Calculated properties

## Ti4C2SSe (11-20) (P-6m2), 6.4 Å film
DFT (r2SCAN) results
mean nearest-neighbour (NN) spacing: 2.166 angstrom
distance between the top and bottom atomic planes of the slab: 6.102 angstrom
closest atom–atom distance: 2.037 angstrom

## CuGe3As4 (110) (Pmn21), 10.4 Å film
DFT (r2SCAN) results
mean nearest-neighbour (NN) spacing: 2.403 angstrom
distance between the top and bottom atomic planes of the slab: 10.04 angstrom
closest atom–atom distance: 2.329 angstrom

## Ga2AlAs3 (C2), (100) surface, 18.0 Å film
hybrid DFT (HSE06) results
mean nearest-neighbour (NN) spacing: 2.448 angstrom
distance between the top and bottom atomic planes of the slab: 16.54 angstrom
closest atom–atom distance: 2.421 angstrom

## MoFe4 (I4/m), (110) surface, 13.5 Å film
DFT (PBEsol) results
mean nearest-neighbour (NN) spacing: 2.439 angstrom
distance between the top and bottom atomic planes of the slab: 12.52 angstrom
closest atom–atom distance: 2.397 angstrom

## iron cobalt silicide Fe8Co2Si (C2/m), (100) slab, 13.7 Å film
DFT (r2SCAN) results
mean nearest-neighbour (NN) spacing: 2.424 angstrom
distance between the top and bottom atomic planes of the slab: 13.03 angstrom
closest atom–atom distance: 2.340 angstrom

## Al2Ga3P4Sb (11-20) (R3m), 7.9 Å film
hybrid DFT (HSE06) results
mean nearest-neighbour (NN) spacing: 2.367 angstrom
distance between the top and bottom atomic planes of the slab: 7.309 angstrom
closest atom–atom distance: 2.315 angstrom

## WC-type HfS (P-6m2), (11-20) surface, 10.1 Å film
DFT (r2SCAN) results
mean nearest-neighbour (NN) spacing: 2.567 angstrom
distance between the top and bottom atomic planes of the slab: 8.748 angstrom
closest atom–atom distance: 2.532 angstrom

## Bi2Te2Se (P21/m), (100) surface, 12.3 Å film
hybrid DFT (HSE06) results
mean nearest-neighbour (NN) spacing: 2.871 angstrom
distance between the top and bottom atomic planes of the slab: 11.29 angstrom
closest atom–atom distance: 2.743 angstrom

## copper cadmium aluminum sulfide CuCdAlS3 (Cm), (010) slab, 5.7 Å film
hybrid DFT (HSE06) results
mean nearest-neighbour (NN) spacing: 2.264 angstrom
distance between the top and bottom atomic planes of the slab: 4.305 angstrom
closest atom–atom distance: 2.156 angstrom

## Cr8Ru5 intermetallic, (10-11)-oriented film, about 8 Å thick, with Fe for the outermost Cr
DFT (PBEsol) results
mean nearest-neighbour (NN) spacing: 2.356 angstrom
distance between the outermost atomic planes: 7.217 angstrom
substituent–host NN distance in the slab: 2.357 angstrom

## Hf5In (P4/mmm), (110) surface, 4.4 Å film
DFT (r2SCAN) results
mean nearest-neighbour (NN) spacing: 2.978 angstrom
distance between the top and bottom atomic planes of the slab: 2.398 angstrom
closest atom–atom distance: 2.918 angstrom

## PtBaTeO6 (11-20) (P312), 7.9 Å film
hybrid DFT (HSE06) results
mean nearest-neighbour (NN) spacing: 1.966 angstrom
distance between the top and bottom atomic planes of the slab: 7.380 angstrom
closest atom–atom distance: 1.809 angstrom

## Au5Cu4Ga2 intermetallic (C2/m), (100) slab, 12.8 Å film
DFT (PBEsol) results
mean nearest-neighbour (NN) spacing: 2.583 angstrom
distance between the top and bottom atomic planes of the slab: 12.27 angstrom
closest atom–atom distance: 2.476 angstrom

## hafnium germanide HfGe2, (100)-oriented film, about 8 Å thick, with Si for the outermost Ge
DFT (PBEsol) results
mean nearest-neighbour (NN) spacing: 2.601 angstrom
distance between the outermost atomic planes: 6.056 angstrom
substituent–host NN distance in the slab: 2.777 angstrom

## TlLi2AsS4 (100) (I-42m), 6.6 Å film
hybrid DFT (HSE06) results
mean nearest-neighbour (NN) spacing: 2.358 angstrom
distance between the top and bottom atomic planes of the slab: 5.833 angstrom
closest atom–atom distance: 2.137 angstrom

## cobalt zinc germanide Co3Zn2Ge2 (R-3m), (0001) slab, 6.4 Å film
DFT (r2SCAN) results
mean nearest-neighbour (NN) spacing: 2.360 angstrom
distance between the top and bottom atomic planes of the slab: 4.892 angstrom
closest atom–atom distance: 2.296 angstrom